According to rev-vdW-DF2, the band of the antisymmetric Al-O stretch of OH bonded to two Al (one mode per cell) at the reacting site after the step Ru(chd)(CO)3 → Ru(chd)(CO)2* + CO (chd = 1,3-cyclohexadiene) on hydroxylated α-Al$_{2}$O$_{3}$(0001) surface with 15.3 bridging OH groups per nm² (supercell cross-section 1.4 nm²) (remark: the product may have lower forms) has an average bond length for the stretching mode of 1.890 Å.
At the DFT-PBEsol level, the band of the C-C stretch of CH3 bonded to C (mixed with the rock of CH3 bonded to C; the highest in wavenumber of 3 such; one mode per cell) at the reacting site after the step Si-H* + Hf(NEtMe)4 → Si-Hf(NEtMe)3* + HNEtMe on H-terminated Si(100)-(2×1) (one H per dimer atom) (supercell cross-section 1.2 nm²) (remark: the product may have lower forms) shows an average bond length for the stretching mode of 1.524 Å.
According to DFT-PBEsol, the band of the symmetric C-H stretch of CH2 bonded to two C (mixed with the symmetric C-H stretch of CH3 bonded to C; one mode per cell) at the reacting site before the step O-H* + O-Si(nPr)Cl2* → (O)2Si(nPr)Cl* + HCl (earlier: Si(nPr)Cl3 binds at O-H and loses Cl as HCl) on amorphous SiO2 with 4.1 OH per nm² (1.5 nm² cell) (remark: one small patch, and a learned potential made the glass) has an average bond length for the stretching mode of 1.107 Å.
At the rev-vdW-DF2 level, the band of the O-H stretch of hydrogen-bonded OH bonded to Si (one mode per cell) at the reacting site after the step O-SiH3* + H2O → O-SiH2(OH)* + H2 (earlier: SiH3(NiPr2) binds at O-H and loses NiPr2 as HNiPr2) on InGaZnO$_{4}$ (amorphous, surface OH: 6.9 nm⁻²) (supercell cross-section 1.2 nm²) (remark: one small patch, and a learned potential made the glass; the product may have lower forms) shows an average bond length for the stretching mode of 1.010 Å.
At the r²SCAN+rVV10 level, the band of the C-C stretch of CH bonded to two C and Hf (mixed with the bend of CH bonded to two C and Hf; the higher in wavenumber of 2 such; 4 modes per cell) at the reacting site after the step O-H* + HfCp2Cl2 → O-Hf(C5H5)2Cl* + HCl on hydroxylated monoclinic HfO2(-111), with 2.3 terminal OH and 2.3 bridging OH per nm² (1.3 nm² cell) (remark: the product may have lower forms) shows an average bond length for the stretching mode of 1.415 Å, a longitudinal interatomic force constant (Cartesian IFC) of the bond of 29.1 eV/Å² and a share of the assigned vibration in the band of 80 %.
According to r²SCAN+rVV10, the band of the symmetric Mo-C stretch of CH3 bonded to three Mo (mixed with the rock of CH3 bonded to three Mo; one mode per cell) at the reacting site before the step Me* → CH2* + H* (earlier: Me is adsorbed alone) on bare Mo(110) (1.1 nm² cell) has an average bond length for the stretching mode of 2.344 Å, a longitudinal interatomic force constant (Cartesian IFC) of the bond of 3.6 eV/Å² and a share of the assigned vibration in the band of 77 %.